formula  symmetry  case  theory  result
Tm7P3S6  P-31m  -  r²SCAN  volume 23.5 Å³/atom
Na2Ta3N4  P63/mmc  -  r²SCAN  volume 12.9 Å³/atom
CaCd2ZnS4  Pc  -  r²SCAN  energy of formation -1.17 eV/atom
AlBPN  R3m  -  r2SCAN+rVV10  shear modulus 128 GPa; Young's modulus 310 GPa
Bi2AsS2  C2/m  (20-1) surface  r2SCAN+rVV10  surface energy 0.33 J/m2
LiGaSiTeS3  P1  (-111) surface  r²SCAN  surface energy 0.49 J/m2
Be2AsI  I-42d  -  r²SCAN  bulk modulus 50 GPa
CoRuAl2  P4/mmm  -  r²SCAN  energy of formation -0.61 eV/atom
Ta5C3N3  Cmcm  (001) surface  r²SCAN  work function 3.84 eV
NdAuS2  R-3m  (0001) surface  r2SCAN+rVV10  surface energy 0.38 J/m2
Y2CI2  P-3m1  -  r2SCAN+rVV10  bulk modulus 39 GPa
CuInPb2  Ccce  (010) surface  r²SCAN  surface energy 0.27 J/m2